First-principles data

According to DFT-PBEsol, a neutral Sn self-interstitial in Sn₃Ge₂SiN₈ [No. 6] (supercell of 28 atoms) has a largest shift of a host atom of 0.567 Å.